Computed values

According to MS1, Mo3Cr2C2N3 (space group I4mm, No. 107) (remark: doubtful) has a net moment of 0.4 μB/atom. According to r2SCAN meta-GGA, La2Mn17 (space group R-3m, No. 166) (remark: doubtful) has a net moment of 0.8 μB/atom. According to DFT-LDA, Co3Cu (space group P-6m2, No. 187) (+1.6% biaxial strain in the (0001) plane, other dimensions held) has a net moment of 1.1 μB/atom. At the GGA-PBEsol level, MnBi2O6 (space group P-31m, No. 162) (on the lattice of MgBi2O6) shows a net moment of 0.3 μB/atom. At the HSE06 hybrid DFT level, Sr2CoB2O6 (space group C2/m) shows a net moment of 0.3 μB/atom. At the DFT-LDA level, Mn2FeAs (space group F-43m, No. 216) shows a net moment of 0.7 μB/atom. At the GGA-PBEsol level, TbPt4Au (space group F-43m) (on the lattice of TbNi4Au) shows a net moment of 1.1 μB/atom. At the LAK level, Os2Fe4GaSn (space group Amm2, No. 38) (-1.2% biaxial strain in the (010) plane) shows a net moment of 1.6 μB/atom. According to LDA (VWN), RbCrSe2 (space group R-3m, No. 166) has a net moment of 0.8 μB/atom. At the GGA-PBEsol level, β-Co (spins tetrahedral) shows a net moment of 0.0 μB/atom. In the lab, Co (fcc, Fm-3m) shows a saturation moment per atom of 1.7 μB (approximate value). At the DFT-LDA level, wurtzite MnTe (remark: not the ground state) shows a net moment of 2.4 μB/atom. At the HSEsol level, Pb3NiO4 (space group R-3c) shows a net moment of 0.2 μB/atom. At the r2SCAN meta-GGA level, Rh4Pt6Ni2CuAu3 (space group P1) (remark: doubtful) shows a net moment of 0.5 μB/atom. According to GGA-PBEsol, PuO (space group R-3m, No. 166) has a net moment of 0.0 μB/atom. According to r2SCAN+rVV10, VSn2PtSe8 (space group P3m1, No. 156) (+0.8% uniaxial strain along [0001]) has a net moment of 0.1 μB/atom. At the GGA-PBEsol level, TaNb2TiCo8 (space group P3m1, No. 156) shows a net moment of 0.3 μB/atom.